DFT results

rev-vdW-DF2 predicts that SiH3N(CH3)2 adsorbed on Si-terminated Mo3Si(110) precovered with 3.7 N(CH3)2 per nm² (1.35 nm² cell) (remark: the layer rearranges into a higher form than its reference, and a lower one may exist; the search may have missed a lower arrangement of the layer) has a d(Si_ads–Mo_surf), shortest of 2.60 Å, a minimum Si(ads)-Si(surf) bond distance of 2.69 Å, a d(H_ads–Mo_surf), shortest of 1.81 Å, a d_C–N of the adsorbed species of 1.46 Å, a d_N–Si of the adsorbed species of 1.77 Å and a longest Si-H bond length in the adsorbate of 1.72 Å.